DFT results

Si(100)-(2×1) with H-Si-Si-H surface dimers (one H per dimer atom), reaction aniline → NHPh* + H* (by N-H scission, opening one of the surface's Si-Si bonds), 1.18 nm² periodic slab model; r²SCAN+rVV10 (remark: the saddle covers only part of the step); H–Si separation at the saddle point for the bond that forms: 2.55 Å; N–Si separation at the saddle point for the bond that forms: 1.96 Å; N–H separation at the saddle point for the bond that breaks: 1.03 Å; transition-state distance of the cleaved Si-Si bond: 3.17 Å; lower limit on the imaginary-mode wavenumber at the TS: 126 cm-1; ZPE correction to the transition-state energy, relative to the separated reactants: 0.05 eV